First-principles data

r²SCAN+rVV10 gives a-Hf₀.₅₂Ba₀.₃₂Al₀.₁₆O₁.₆ (remark: a learned potential made the glass) a density d of 6.91 g/cm3.

r²SCAN+rVV10 predicts that a-C-Si-N-H (16 at.% Si, 14 at.% N and 12 at.% H, balance C, ρ = 2.920 g/cm³) (remark: a learned potential made the glass; the glass is under strong stress; the alloy has partly unmixed) has a harmonic lattice specific heat CV at 100 K of 0.126 J/(g K), a harmonic lattice specific heat CV at 150 K of 0.272 J/(g K), a harmonic lattice specific heat CV at 200 K of 0.428 J/(g K), a harmonic lattice specific heat CV at 250 K of 0.581 J/(g K), a harmonic lattice specific heat CV at 300 K of 0.725 J/(g K) and a harmonic lattice specific heat CV at 400 K of 0.968 J/(g K).

r²SCAN+rVV10 predicts that a-Ta₀.₅Ti₀.₃₅Bi₀.₁₅O₂.₁₇₅ (remark: a learned potential made the glass) has a glass-limit thermal conductivity at 300 K from Cahill's formula of 0.81 W m⁻¹ K⁻¹, a high-temperature amorphous limit of thermal conductivity (Cahill–Pohl) of 0.88 W m⁻¹ K⁻¹, a longitudinal speed of sound of 4.35 km/s and a vT of 2.30 km/s.

r²SCAN+rVV10 gives a-Ge₀.₈₅Si₀.₁La₀.₀₅O₁.₉₇₅ (remark: a learned potential made the glass; this method failed its lab check; its conductivities tend to be low) an AF thermal conductivity at 600 K of 0.678 W m⁻¹ K⁻¹.

r²SCAN+rVV10 predicts that a-Si₀.₁₁C₀.₆₉O₀.₀₇H₀.₁₃ (ρ = 2.649 g/cm³) (remark: a learned potential made the glass) has a harmonic lattice specific heat CV at 100 K of 0.148 J/(g K), a harmonic lattice specific heat CV at 150 K of 0.298 J/(g K), a harmonic lattice specific heat CV at 200 K of 0.457 J/(g K), a harmonic lattice specific heat CV at 250 K of 0.613 J/(g K), a harmonic lattice specific heat CV at 300 K of 0.760 J/(g K) and a harmonic lattice specific heat CV at 400 K of 1.01 J/(g K).

r²SCAN with HSE06's shift gives a-Ge₀.₁₄As₀.₀₈Sb₀.₁₄Te₀.₆₄ (remark: a learned potential made the glass; this method failed a lab check: Tauc gap, between like materials) a computed E_Tauc of 0.691 eV.

r²SCAN+rVV10 gives amorphous Si65Ba35 oxynitride with 55% N (remark: a learned potential made the glass) a site-averaged Ba Born charge of 2.68 e, a site-averaged N Born charge of -2.35 e, a site-averaged O Born charge of -2.05 e and a site-averaged Si Born charge of 2.96 e.

r²SCAN+rVV10 predicts that a-Ta₀.₄₇Bi₀.₁₉Hf₀.₁₈Ti₀.₁₆O₂.₁₄ (remark: a learned potential made the glass; this method failed its lab check; its conductivities tend to be low) has a thermal conductivity (Allen-Feldman, 300 K) of 0.685 W m⁻¹ K⁻¹ and a coefficient of thermal diffusivity at 300 K of 0.299 mm²/s.

r²SCAN+rVV10 predicts that a-TeO₂–Li₂O–TiO₂ (80 mol% TeO₂, 15 mol% Li₂O, 5 mol% TiO₂) (remark: a learned potential made the glass) has a harmonic lattice specific heat CV at 500 K of 0.495 J/(g K) and a harmonic lattice specific heat CV at 600 K of 0.510 J/(g K).

r2SCAN gives interstitial N in amorphous Sc2O3 (mean over sites) (remark: the same calculation in HSE06 failed its lab check; a learned potential made the glass) a (+1/0) CTL above the VBM of 1.64 eV, a (0/−1) CTL above the VBM of 1.87 eV, a (−1/−2) CTL above the VBM of 2.43 eV, a (−2/−3) CTL above the VBM of 1.94 eV, a (+1/−1) CTL above the VBM of 1.76 eV and a (0/−2) CTL above the VBM of 2.15 eV.

r²SCAN+rVV10 predicts that a-Al₀.₅₈Hf₀.₄₂O₁.₇₁ (remark: a learned potential made the glass) has a volumetric mass density of 6.390 g/cm3, a modulus of elasticity in tension of 170.347 GPa, an average cation CN of 5.423, a mean bond length of 1.959 angstrom and an E_form of -3.453 eV per atom.

r²SCAN+rVV10 predicts that a-Ge₀.₅Te₀.₁₉Se₀.₃₁ (remark: a learned potential made the glass) has a harmonic lattice specific heat CV at 500 K of 0.289 J/(g K) and a harmonic lattice specific heat CV at 600 K of 0.290 J/(g K).

r²SCAN+rVV10 gives a-H-Si-C-N (30 at.% Si, 17 at.% C and 5 at.% N, balance H, ρ = 2.214 g/cm³) (remark: a learned potential made the glass; this method failed its lab check; its conductivities tend to be low) an AF thermal conductivity at 600 K of 1.09 W m⁻¹ K⁻¹.

HSE06 predicts that amorphous As52Se48 (remark: a learned potential made the glass) has a computed bandgap without tail states of 2.025 eV.

r²SCAN+rVV10 predicts that a-Ge₀.₂₅Sb₀.₁₈Se₀.₅₇ (remark: a learned potential made the glass) has a density d of 4.84 g/cm3.

r²SCAN+rVV10 gives a-BAlSiOxNy (B:Al:Si = 69:26:5, O:N = 82:18) (remark: a learned potential made the glass) a volumetric mass density of 2.186 g/cm3, a modulus of elasticity in tension of 65.849 GPa, an average cation CN of 3.411, a mean bond length of 1.543 angstrom and an E_form of -2.358 eV per atom.

r²SCAN+rVV10 gives amorphous Ge31As14Se55 (remark: a learned potential made the glass; this method failed its lab check; its conductivities tend to be low) an AF thermal conductivity at 100 K of 0.149 W m⁻¹ K⁻¹, an AF thermal conductivity at 150 K of 0.160 W m⁻¹ K⁻¹, an AF thermal conductivity at 200 K of 0.164 W m⁻¹ K⁻¹, an AF thermal conductivity at 250 K of 0.167 W m⁻¹ K⁻¹, an AF thermal conductivity at 400 K of 0.169 W m⁻¹ K⁻¹ and an AF thermal conductivity at 500 K of 0.170 W m⁻¹ K⁻¹.

r²SCAN with HSE06's shift gives a-Sn₀.₇₅Zn₀.₁₈Ga₀.₀₇O₁.₇₈₅ (remark: a learned potential made the glass) a computed E_Tauc of 2.161 eV and a n at 633 nm of 2.078.

r²SCAN+rVV10 gives amorphous C76Si13H11 at 2.265 g/cm³ (remark: a learned potential made the glass) a harmonic lattice specific heat CV at 100 K of 0.169 J/(g K), a harmonic lattice specific heat CV at 150 K of 0.331 J/(g K), a harmonic lattice specific heat CV at 200 K of 0.498 J/(g K), a harmonic lattice specific heat CV at 250 K of 0.657 J/(g K), a harmonic lattice specific heat CV at 300 K of 0.803 J/(g K) and a harmonic lattice specific heat CV at 400 K of 1.05 J/(g K).

r2SCAN gives a-Hf₀.₅₅Ti₀.₄₅O₂ (remark: a learned potential made the glass) a static dielectric constant of 23.250.

r2SCAN gives Co₀.₇₆P₀.₂₄ metallic glass (remark: a learned potential made the glass) a volumetric mass density of 7.982 g/cm3, an average CN of 11.83, a mean bond length of 2.474 angstrom and an E_form of -0.152 eV per atom.

HSE06 predicts that interstitial C (Cᵢ) in a-Hf–O (33.3 at.% Hf and 66.7 at.% O) (mean across sites) (remark: this method missed its lab check; a learned potential made the glass) has a +1 → 0 charge transition level above the valence band top, atoms fixed in the relaxed structure of charge state +1 of 5.00 eV, an E_CBM − ε_vert(+1→0) of 0.62 eV, a 0 → +1 charge transition level above the valence band top, atoms fixed in the relaxed structure of charge state 0 of 1.78 eV, an E_CBM − ε_vert(0→+1) of 3.84 eV, a 0 → -1 charge transition level above the valence band top, atoms fixed in the relaxed structure of charge state 0 of 5.04 eV and an E_CBM − ε_vert(0→-1) of 0.64 eV.

r²SCAN+rVV10 gives a-As₀.₁₃Se₀.₅₈S₀.₂₉ (remark: a learned potential made the glass; this method failed its lab check; its conductivities tend to be low) a thermal conductivity (Allen-Feldman, 300 K) of 0.130 W m⁻¹ K⁻¹ and a coefficient of thermal diffusivity at 300 K of 0.101 mm²/s.

HSE06 predicts that interstitial Fe (Feᵢ) in amorphous silicon-nitrogen (42.9 at.% Si and 57.1 at.% N) (mean across sites) (remark: this method missed its lab check in oxides; a learned potential made the glass) has a +3 → +2 charge transition level above the valence band top, atoms fixed in the relaxed structure of charge state +3 of 0.16 eV, an E_CBM − ε_vert(+3→+2) of 4.00 eV, a +2 → +1 charge transition level above the valence band top, atoms fixed in the relaxed structure of charge state +2 of 2.68 eV, an E_CBM − ε_vert(+2→+1) of 1.53 eV, a +1 → +2 charge transition level above the valence band top, atoms fixed in the relaxed structure of charge state +1 of 0.60 eV and an E_CBM − ε_vert(+1→+2) of 3.61 eV.